We ran r²SCAN on tetragonal Y2HfN3 [I4/mmm, tetragonal] and found that its average volume per atom is 13 Å^3/atom.